Simulation summary

formula  space group  theory  remark  compression modulus [GPa]
tetragonal Rh5ScTi4  P4/mmm, #123  PET-MAD-S 1.6 (machine-learned potential)  -  155
Ta5Fe  P4/mmm  SevenNet-l3i5 (machine-learned potential)  -  221
half-Heusler AsHfIr  F-43m, #216  DFT-r2SCAN  -  178
MnPtSe2S2  P2/m  r²SCAN+rVV10  not the ground state  41
monoclinic O8PdPt2Zn2  C2, #5  MACE-MPA-0 (machine-learned potential)  -  122
triclinic AlGa3Te10  P1, #1  PET-OMAD-S+D3(BJ) (machine-learned potential)  -  33
orthorhombic GaMgRu  Amm2, #38  PET-MAD-S 1.6 (machine-learned potential)  -  121
tetragonal C2N3Zr5  I4/mmm, #139  MACE-MPA-0 (machine-learned potential)  -  256
rhombohedral P2YZr  R-3m, #166  DFT-PBEsol  -  118
tetragonal AlHf2Pt2Sb  I-42d, #122  DFT-r2SCAN  -  154
InAlBSb3  Imm2  PET-OMAD-S (machine-learned potential)  -  58
rhombohedral N2YZr  R-3m, #166  PET-OMAD-S (machine-learned potential)  -  191
triclinic Ag2Al3Cu2  P1, #1  EAM (force field)  -  122
hexagonal calcium ruthenium trioxide (CaRuO3)  P6322, #182  DFT-PBEsol  -  117
Cs2SnZn2Te4  C2/m  DFT-PBEsol  -  23
monoclinic AgAs2Cs4Cu  C2/m, #12  DFT-PBEsol  -  18